First-principles data

| Compound | Case | Theory | Remark | Lowest-energy charge state with the Fermi level at the Al0.25Ga0.75N valence band edge [e] | Stable charge q at the Al0.25Ga0.75N conduction-band edge Fermi level position [e] |
|---|---|---|---|---|---|
| substitutional Se on the site of a threefold N with two Si and one Ga neighbours, near the Si3N4/polar Al0.25Ga0.75N interface | amorphous Si3N4 on Al0.25Ga0.75N(0001) (metal polarity), interface 1, 1.3 Å into the Si3N4 | HISS | one site in one model; shallow levels aren't counted; the defect moves or rebonds away from this site | 2 | 0.00 |
| O at the N site near the Al0.25Ga0.75N(0001) interface with Al2O3 on top | 3.6 Å deep in Al0.25Ga0.75N, interface 1, Ga-face (0001) Al0.25Ga0.75N/Al2O3 | TASK | one site in one model; shallow levels aren't counted | 1 | -1 |